DFT results

r²SCAN predicts that the Si_Ga–Zn_Ga complex in wurtzite GaN (charge 0, C1 symmetry, local vibrational mode: the 7th highest of 8, in a phonon gap) (remark: its lab check passed, but had no case like this) has an isotope shift of the harmonic wavenumber (³⁰Si in place of ²⁸Si at the defect's Si) of -5.9 cm-1.